## CsIn3 in I-4m2, -0.5% uniaxial strain along [001]
GGA-PBEsol results
strain energy per atom: 0.249 meV atom⁻¹
axial stress under uniaxial loading (tensile positive): -0.271 GPa